Simulation summary

DFT (PBEsol) gives Mo₂CaBaO₈ (I4̄) an E_mix (ref. BaMoO₄ and CaMoO₄, both I41/a) of 33.07 meV per atom and a frequency of the highest optical mode at Γ in the computed cell of 891.4 cm^-1.